First-principles data

Compound & Space group & System & Theory & Theoretical minimum direct band gap [eV] \\
\hline
MoW$_2$O$_9$ & P$\bar{3}$m1 & - & HSE06@PBE & 2.152 \\
InScN$_2$ & R$\bar{3}$m & uniaxial [0001] strain of -2.25% & DFT-LDA & 2.757 \\
Sc2GaN3 & P-3m1 & -1% biaxial strain in the (0001) plane & DFT (PBE) & 1.925 \\
GeSiO$_4$ & P$\bar{4}$2$_1$m & keeping the SnSiO$_4$ lattice & HSE06@PBE & 2.507 \\